Computed values

| formula | symmetry | theory | remark | result | experiment |
|---|---|---|---|---|---|
| Ca3ScSn12 | P4/mmm, No. 123 | r²SCAN | - | EFG tensor eigenvalue V_zz for Sc -0.72 ×10²¹ V/m²; (V_xx − V_yy)/V_zz at the Sc site 0.00; magnitude of C_Q(Sc) 3.83 MHz; frequency of the uppermost Sc NQR line 0.820 MHz | - |
| La3N4Zr | Cmmm, No. 65 | r²SCAN | - | partial DOS of La 5d states at E_F per eV and La atom 0.29; partial DOS of La 4f states at E_F per eV and La atom 0.047; partial DOS of Zr 4d states at E_F per eV and Zr atom 0.23; partial DOS of N 2p states at E_F per eV and N atom 0.063 | - |
| Cs2NaCmI6 | Fm-3m, No. 225 | r²SCAN+rVV10 | - | magnitude of the Cm spin magnetic moment with spin-orbit coupling 6.64 μB; total spin moment M_spin with spin–orbit coupling (SOC) 6.84 μB per formula unit | - |
| MnNbV | Imma, No. 74 | r²SCAN | - | magnetic moment per atom 0.0 μB/atom | - |
| Ag5MgY4 | P4/mmm, No. 123 | r²SCAN | - | EFG tensor eigenvalue V_zz for Mg -0.23 ×10²¹ V/m²; (V_xx − V_yy)/V_zz at the Mg site 0.00; magnitude of C_Q(Mg) 1.10 MHz; frequency of the uppermost Mg NQR line 0.330 MHz | - |
| InPd6Y12 | Im-3, No. 204 | r²SCAN | - | shortest Y–Pd distance 2.70 Å; shortest Y–In distance 3.49 Å | - |
| C18H12CuN2O2 | P21/c, No. 14 | r²SCAN+rVV10 | - | formation energy from the elements -0.1 eV per atom | - |
| In2Mg7Pd | C2/c, No. 15 | r²SCAN | - | partial DOS of Pd 4d states at E_F per eV and Pd atom 0.061; partial DOS of In 5s states at E_F per eV and In atom 0.067; partial DOS of In 5p states at E_F per eV and In atom 0.68 | - |
| Cl6Fr2NaNp | Fm-3m, No. 225 | r²SCAN+U | - | shortest Np–Cl distance 2.74 Å; shortest Na–Cl distance 2.76 Å; shortest Fr–Cl distance 3.89 Å | - |
| BaBi2CdK2 | Pmc21, No. 26 | r²SCAN+rVV10 | - | average Bader charge of K 0.72 e; average Bader charge of Ba 1.25 e; average Bader charge of Cd 0.06 e; average Bader charge of Bi -1.38 e | - |
| GeInSc2 | P21/m, No. 11 | r²SCAN | - | real permittivity ε′ at 633 nm 7.9; imaginary dielectric function ε_2(633 nm) 16 | - |
| C10H22Cl2N2O4 | P-1, No. 2 | r²SCAN+rVV10 | - | splitting of the top two valence bands 0.00 eV | - |
| CuLaSe2SnTe | Cmcm, No. 63 | r²SCAN+rVV10 | - | 5d-projected electron count per La site in the occupied bands 1.9; 4f-projected electron count per La site in the occupied bands 0.2; normalized first moment of the occupied La 4f projected density of states about the VBM -1.43 eV; 3d-projected electron count per Cu site in the occupied bands 9.8; normalized first moment of the occupied Cu 3d projected density of states about the VBM -2.15 eV; 5s-projected electron count per Sn site in the occupied bands 1.9 | - |
| O4PdPu | P21/c, No. 14 | r²SCAN | - | electron effective mass m* 3.40 m₀ | - |
| pentahydroborite (CaB2O(OH)6·2H2O) | - | r²SCAN+rVV10 | - | rigidity modulus 27.7 GPa; elastic modulus (E) 70.3 GPa; lateral contraction ratio ν 0.27; calculated density 2.11 g/cc; incompressibility K 50.0 GPa; universal anisotropy index (5G_V/G_R + K_V/K_R − 6) 0.40 | density 2 g/cm³ (pentahydroborite) |
| Dy2N4TbY | P2/m, No. 10 | r²SCAN | 4f levels left out | distance to the convex hull 1 meV atom⁻¹; calculated density 8.88 g/cc | - |